Crystal & System & Functional & Remark & Highest harmonic wavenumber of H [1/cm] & Bader charge of the hydrogen atom [e] \\
\hline
O vacancy occupied by a single H atom in a-InGaZnO$_4$ & q = -1, d(H–Zn) = 1.61 Å, d(H–Ga) = 1.90 Å, d$_{min}$(H···O) = 2.55 Å & r2SCAN & a learned potential made the glass; this method's wavenumbers just missed their lab check & 1583 & -0.48 \\